First-principles data

Within r²SCAN, SnZnCu₂SeS₃ in Cm, no. 8 is found to have a largest principal value of the r2SCAN BTE lattice thermal conductivity tensor at room temperature of 9.04 W/mK.
Sn4P3 in R-3m was studied in Eliashberg theory (on r2SCAN's linear response, with PBEsol's spin-orbit correction), where its Sommerfeld coefficient γ (r2SCAN, SOC-corrected where applicable) equals 6.67 mJ/(mol K²), its anisotropic Eliashberg Tc with the r2SCAN functional (incl. SOC correction, if any) equals 0.9 K, its dimensionless e-ph coupling constant equals 0.47, its Tc (isotropic Migdal–Eliashberg) equals 0.8 K, its clean-limit λL (r2SCAN, SOC-corrected where applicable) equals 51 nm and its ξ0 (clean limit, r2SCAN + any SOC correction) equals 975 nm.
In₂SrP₂ in P6₃/mmc, no. 194 was studied in DD-r2SCANH with spin-orbit coupling, where its theoretical energy gap equals 1.22 eV.
BaKBO₃(001) in C2/m, no. 12 was studied in r²SCAN, where its γ_surf equals 0.49 J/m^2.
Cu₇Ge₃ in C2/m, no. 12 was studied in r²SCAN, where its atomic volume equals 12.8 A^3/atom.
Sn₄SbSe₇ in P-3m1, no. 164 (spin-orbit: if heavy) was studied in the Boltzmann equation for a metal (r2SCAN, scaled by Ziman's formula, with PBEsol's spin-orbit correction), where its phonon-limited resistivity at 77 K from the Ziman formula (r2SCAN, including any spin-orbit correction) equals 82.76 μΩ·cm.
Within r²SCAN, CrVC in P2₁2₁2, no. 18 (remark: the magnetic order is undecided) is found to have a net magnetic moment μ of 0.00 μB per atom.
L10 GaTi was studied in r²SCAN, where its shear modulus equals 81 GPa and its Young's modulus of elasticity equals 201 GPa.
Within r²SCAN, GaMg₂AsN₄ in Pmn2₁, no. 31 is found to have a largest principal value of the r2SCAN BTE lattice thermal conductivity tensor at room temperature of 66.70 W/mK.
ZnLa₂O₄ in Pnma, no. 62 was studied in r2SCAN+rVV10, where its atomic volume equals 17.0 A^3/atom.
Ba₄P₂O(100) in Pbca, no. 61 was studied in r2SCAN+rVV10, where its ionization potential equals 2.27 eV.
FeB-type hafnium monosilicide in Pnma, no. 62 was studied in r2SCAN with the coupling to phonons, where its r2SCAN Sommerfeld coefficient equals 0.98 mJ/(mol K²).
Within an optimally tuned hybrid with spin-orbit coupling, SnGaCuSe₄ in I-4, no. 82 is found to have a theoretical energy gap of 1.72 eV. As measured, SnGaCuSe4 (tetragonal) has a band gap of 1.42 eV.
Within r²SCAN, zabuyelite (Li2CO3) in C2/c is found to have a largest principal value of the r2SCAN BTE lattice thermal conductivity tensor at room temperature of 8.47 W/mK.
Within Boltzmann equation in r2SCAN, CsHoO2 in P63/mmc is found to have a Wigner coherence term as a fraction of the total lattice thermal conductivity at room temperature (r2SCAN, Boltzmann transport) of 2.05 %, a ratio of maximum to minimum directional lattice thermal conductivity at room temperature from the Boltzmann transport equation with the r2SCAN functional of 1.81, a lattice thermal conductivity along the least conductive direction at room temperature (BTE, r2SCAN) of 4.91 W/mK, an average relative linewidth ⟨Γ/ω⟩ at room temperature from the r2SCAN phonon Boltzmann equation of 2.35 % and an average κL (r2SCAN, 300 K) of 7.58 W/mK.
AgNiLa in Cmcm, no. 63 was studied in r²SCAN, where its formation energy from the elements equals -0.27 eV atom⁻¹.
Within r²SCAN, Ta₂SrNaO₆F in Imma, no. 74 is found to have a bulk modulus B of 149 GPa.
Within HSE06, beta-beryllium hydroxide is found to have a theoretical Eg^dir of 7.49 eV.
alpha-strontium aluminate was studied in the Bethe-Salpeter equation (on r2SCAN's bands), where its Bethe-Salpeter binding energy Eb of the first singlet exciton equals 0.785 eV, its ΔEST equals 129.0 meV and its offset above S1 of the lowest singlet exciton that is not optically dark equals 0.000 meV.
Ti4In3 in I4/mmm was studied in r²SCAN, where its ρ_calc equals 6.64 g/cc, its decomposition energy (negative if stable) equals 7 meV per atom, its cohesive energy Ec equals 3.94 eV atom⁻¹ and its total density of states (TDOS) at EF equals 0.42 per eV per atom.
Within HSE06, GaY₅Te₅ in C2/m, no. 12 is found to have an atomic volume of 31.3 A^3/atom.
Ga₂MgSiN₄(110) in Pmn2₁, no. 31 was studied in r²SCAN, where its γ_surf equals 1.80 J/m^2.
Al₂ZnHf(212) in P4/mmm, no. 123 was studied in r²SCAN, where its E_vac − EF equals 4.20 eV.
ZrZn₂O₄ in C2/m, no. 12 was studied in r²SCAN, where its bulk modulus B equals 107 GPa.